* reaction Al(EtCp)(CH3)* → Al(CH3)* + (EtCp)* on Al-terminated Ni2Al3(10-11): harmonic transition-state theory on RPBE//rev-vdW-DF2 (remark: an adsorbate's ring lies on the surface, and has nearly left its metal) log10(k$_{1}$/s⁻¹), forward step, T = 200 °C 11.5, log10(k$_{1}$/s⁻¹), forward step, T = 300 °C 11.7, log10(k$_{1}$/s⁻¹), forward step, T = 400 °C 11.9
* ordered Mg$_{0.125}$Zn$_{0.875}$Se [F-43m], Sn incorporated on the Zn sublattice, ordered alloy, Wyckoff position 4b, coordinated by 4 Se at an average distance of 2.47 Å: DD-RSH-CAM (remark: a further charge may be stable) upper limit of the stable charge-state range 2 e, lowest stable net charge 0.00 e
* α-cristobalite SiO2(101) with 4.9 single silanols per nm², band of the Si-O stretch of OH bonded to Si (the lower in wavenumber of 2 such; one mode per cell) at the reacting site after the step Zn-O-H* + Hf(NMe2)4 → Zn-O-Hf(NMe2)3* + HNMe2 (earlier: ZnMe2 binds at O-H and loses Me as CH4, then H2O replaces the grafted group's Me with OH, releasing CH4), 1.6 nm² cell: r2SCAN+rVV10 (remark: such values missed their lab check in r2SCAN+rVV10; the product may have lower forms) band position (harmonic approximation) 916 1/cm, harmonic freq. (deuterated, H → D) 920 1/cm
* bare Al(111) substrate, ordered monolayer of the phosphonic acid C11H23O3P (R-PO(OH)2 → RPO3H* + ½ H2, R = undec-10-enyl), areal density 4.15 nm⁻², 2-molecule supercell: optB88-vdW on rev-vdW-DF2 geometries (remark: this kind of calculation missed its lab check; such changes were mostly too negative; noisy by about 0.05 eV; a thicker slab binds a little more weakly) change in work function after coating (Δφ) -1.43 eV
* a-SnO$_{2}$, one H2 molecule, at one cell's bottleneck, in a ring of 5 Sn and 5 O atoms, centred 1.66 Å from the nearest atom of the undisturbed glass, closest contact H to O 1.70 Å, at the transition state: r2SCAN+rVV10 (remark: a learned potential made the glass; for the intact gas, which may also react with the glass) net Bader charge on the molecule -0.01 e, guest molecule bond length 0.749 Å, Δr$_{max}$ of the host atoms 0.39 Å, strain energy stored in the glass 0.43 eV
* rhombohedral lanthanum aluminium oxide [R-3c], H–Sr complex (H$_{i}$–Sr$_{La}$), q = 0, point group C1: PBEsol at r2SCAN's lattice hydrogen–oxygen bond distance in the defect center 1.009 Å, H···O distance from the defect H atom to the nearest acceptor it points toward 1.674 Å
* TiN(100) with O on N sites, 2.8 per nm², starting from the bare surface, recoil ejection of TiO2 from the surface, single trajectory, E$_{recoil}$ = 16.18 eV, TiO$_{2}$ with its bridging ligands kicked collectively along the outward normal, 3 Ti–N + 8 O–Ti bonds to the surface, Ti depth 0.22 Å below the top atom, cell area 0.71 nm², 0 K: r2SCAN molecular dynamics strongest force attracting the TiO$_{2}$ species back towards the surface 6.26 eV/Å, TiO$_{2}$ height relative to its initial position at maximum force 1.54 Å, TiO$_{2}$ exit angle relative to the normal as it clears the surface 24 °, lateral kinetic energy of TiO$_{2}$ as it clears the surface 0.13 eV, internal kinetic energy of TiO$_{2}$ at the moment of escape 2.99 eV, instantaneous kinetic energy of the substrate atoms as the TiO$_{2}$ breaks clear 1.17 eV
* amorphous In-Ga-Zn oxide (In:Ga:Zn = 4:1:1), O atom (bonded to 3 In; 2.83 Å from the defect) at an O vacancy (charge 0; the missing O was bonded to 2 In and 1 Ga; nearest metals In at 1.3 Å, In at 1.9 Å, Ga at 2.6 Å, Zn at 3.1 Å and In at 3.9 Å): r2SCAN (remark: such values missed their lab check; a learned potential made the glass) nuclear quadrupole coupling constant C_Q of ¹⁷O 4.79 MHz, asymmetry η$_{Q}$ of the quadrupole coupling tensor 0.60
* ZrO$_{2}$ (polar orthorhombic Pca2₁) doped with La on 6.25% of the cation sublattice and charge-balanced by vacancies on 1.56% of O sites, (001) epitaxial film, biaxial strain of +1%, alloy modelled by one Zr$_{30}$La$_{2}$O$_{63}$ SQS, spatially uniform switching where the spacer layers turn polar and the polar layers turn into spacers: LDA (remark: not checked against measurements) polarization switching barrier 28.3 meV per formula unit, energy of the polarization-reversed state with respect to the starting state, for a fixed dopant arrangement 17.8 meV per formula unit, ferroelectric polarization P$_{s}$ along c, half of the total reversal 2P_s 38.2 μC/cm2
* gaseous C3F3, name: trifluoropropargyl radical: binary-encounter-Bethe (BEB) theory on G0W0 levels//ωB97X-D3(BJ) (remark: not checked against measurements) electron-impact ionization rate constant (Maxwellian EEDF, T$_{e}$ = 2 eV) 1.2e-16 m³/s, electron-impact ionization rate constant (Maxwellian EEDF, T$_{e}$ = 3 eV) 1e-15 m³/s, electron-impact ionization rate constant (Maxwellian EEDF, T$_{e}$ = 5 eV) 7.4e-15 m³/s, electron-impact ionization rate constant (Maxwellian EEDF, T$_{e}$ = 10 eV) 4.4e-14 m³/s
* one Sc atom filling a single Ti vacancy 4.7 Å beneath the Si-terminated (111) facet of TiSi$_{2}$ (C54), indexed with a < b < c: rev-vdW-DF2 (remark: this method missed its lab check on pure metals; the clean surface is partly reconstructed) reaction energy ΔE for host + Sc(s) → Sc-substituted host + Ti(s) 0.62 eV
* a single Zr adatom on Ni(100): transition-state theory on RPBE (remark: the same calculation in r2SCAN+rVV10 missed its lab check on barriers; the adatom is metastable, as it's lower once it enters or rearranges the surface; the prefactor is assumed, and may be tenfold off) surface exchange rate per path for the adatom at 25 °C 6.6e-05 s⁻¹, surface exchange rate per path for the adatom at 100 °C 0.14 s⁻¹, surface exchange rate per path for the adatom at 250 °C 820 s⁻¹, surface exchange rate per path for the adatom at 400 °C 100000 s⁻¹